{"compound": "SrFeSbO5", "space_group": "C2/c", "system": "(011) surface", "method": "r²SCAN", "remark": "perhaps lowered by a distortion", "surface energy [J/m²]": 1.28}
{"compound": "trigonal CaN₂Zn₂", "space_group": "P3̄m1, No. 164", "method": "r2SCAN+rVV10", "shear modulus [GPa]": 93, "Young's modulus [GPa]": 227}